Simulation summary

| formula | system | theory | remark | result |
|---|---|---|---|---|
| bare TiN(100) surface | reaction RuCp2 → C10H9Ru* + H* (by C-H scission, with the H going to the surface's N; RuCp2 = bis(cyclopentadienyl)ruthenium) at a full inhibitor layer of acetic acid (bound by AcOH → C2H3O2* + ½ H2; 5.6 per nm²), less one molecule per cell,, 1.78 nm² supercell, gas pressure 10 Pa | transition-state theory on optB88-vdW//r²SCAN+rVV10 | not checked against measurements; the product can fall back, so it assumes a further step that takes 1 s; with estimated vibrations | log10 of the site-normalized net reaction rate in s⁻¹ at 150 °C, with competing channels neglected -18.5; log10 of the site-normalized net reaction rate in s⁻¹ at 250 °C, with competing channels neglected -16.3; log10 of the site-normalized net reaction rate in s⁻¹ at 350 °C, with competing channels neglected -15.6 |
| amorphous SiO2 with one OH group to six Si (modelled as Si36O75H6) | reaction Si-O + NH3 → Si-NH2 + H-O of one molecule with one Si-O bond, lowest found in a search over such bonds | r²SCAN+rVV10 | this method missed its lab check on reaction energies; the glass is a bond-switching model | ΔE_rxn (vs. free molecule + empty glass, negative = favourable) -0.39 eV |
| amorphous Zn2SiO4 | reaction Si-O + HF → Si-F + H-O of one molecule with one Si-O bond, mean over 2 typical bonds | rev-vdW-DF2 on r²SCAN+rVV10 geometries | barely checked against measurements; a learned potential made the glass; probably about 0.2 eV too low, to judge by coupled cluster on molecules; the search is unsure in glasses with a metal; many such bonds gave no path; the molecule may have easier ways to react; at some sites a higher saddle may lie on the way | transition-state energy relative to the gas-phase molecule and pristine glass 1.20 eV |
| parallel bilayer of GaSe-type AlS on H-MoTe2 in AbA CaaC stacking | stacking listed bottom to top, anions in uppercase, layers strained to a common in-plane lattice constant | rev-vdW-DF2 | not checked against measurements | absolute VBM position (referenced to the vacuum above) -5.064 eV; energy of the conduction band bottom with the top-side vacuum level set to zero -4.301 eV |